Simulation summary

r²SCAN+rVV10 gives the reaction [C5H9O2]* + MoO2Cl2 → Cl* + [C5H9O2]MoO2Cl at a full inhibitor layer of pivalic acid (bound by tBuCOOH + OH* → C5H9O2* + H2O; 2.8 per nm²), less one molecule per cell, on amorphous SiO2 with 4.1 OH per nm² (1.45 nm² cell) (remark: not checked against measurements; one patch of a glass that a learned potential made; the slab has a lower form) an apparent activation energy relative to the separated reactants of 0.98 eV, a reaction barrier from the adsorbed state of 1.64 eV, a reaction energy to the adsorbed products, relative to the separated reactants of 0.52 eV and an overall energy change of reaction from isolated reactants to isolated products of 0.41 eV.
HSE06 on r²SCAN geometries gives an O atom (bonded to 1 Ga and 2 Zn; 3.92 Å from the defect) at an O vacancy (charge +2; the missing O was bonded to 1 In, 1 Ga and 2 Zn; nearest metals Zn at 1.9 Å, Ga at 2.1 Å, Zn at 2.5 Å, In at 3.0 Å and Ga at 3.1 Å) in amorphous form of InGaZnO4 (remark: such values missed their lab check; a learned potential made the glass) a ¹⁷O C_Q of 5.69 MHz.